We ran r2SCAN+rVV10 on a surface Zn atom (bonded to 3 S; 0.5 Å below the surface's top heavy atom; one of 6 alike) of bare zinc-blende ZnS(110) and found that its minimum Zn–S bond length is 2.25 Å and its longest Zn–S bond is 2.27 Å.